Simulation summary

Ta2Ti5WMo4 (I4/mmm)
functional: LDA
remark: doubtful: it includes the strain energy of another functional's geometry
energy of mixing from TaW3Mo2 and TaTi3Mo2 in the P4/mmm structure: -0.063 meV/atom